DFT results

formula & symmetry & system & functional & remark & result & measured \\
\hline
Ta2V3Mo & R-3m & neutral N interstitial, 24-atom cell, from the pure elements & MACE-MPA-0 (machine-learned potential) & doubtful & E$_{f}$ -1.4 eV & - \\
HgSe & C2 & - & GW (G₀W₀@r²SCAN) & - & calculated band gap 1.2 eV & HgSe (F-43m): band gap = 0.0 eV (zero-gap material) \\
rhombohedral Ca$_{4}$HfNb$_{3}$N$_{8}$ & #166 & neutral interstitial hydrogen atom, 32-atom cell, from the pure elements & optB88-vdW & doubtful: it includes the strain energy of another functional's geometry & E$_{f}$ 1.2 eV & - \\
orthorhombic Zr$_{4}$CO & #30 & - & optPBE-vdW & - & density of states N(E) averaged over approximately E$_{F}$ ± 0.4 eV 0.761 states/eV per atom & - \\